Calculations on LiNiVO4 [Pnma] with r2SCAN+U yield a bulk modulus of 96 GPa.
Calculations on Ba2Mo2O4(OH)F7 [P1] with r2SCAN yield a bulk modulus of 39 GPa.
Calculations on Ba4TiBi4 [P-43n] with r2SCAN+rVV10 yield a bulk modulus of 32 GPa.
With r2SCAN, we obtain for ZrGeTe [P4/nmm] a bulk modulus of 39 GPa.
With r2SCAN, we obtain for TaNb2Ga2C2 [P-3m1] a bulk modulus of 182 GPa.
Calculations on NbPt2Zn [I4/mmm] with r2SCAN yield a bulk modulus of 222 GPa.
Calculations on Ni8Zn6Te [P4/mmm] with r2SCAN yield a bulk modulus of 156 GPa.
Calculations on RbNi12CuZn9Sb2 [P4mm] with r2SCAN yield a bulk modulus of 88 GPa.